CaMgAgEu (F-43m) / DFT-PBEsol (remark: not the ground state) / volume: 27 Å³/atom